Simulation summary

rVV10 gives SSe2TeZr2 in Cm an atomic volume of 27.1 Å³/atom.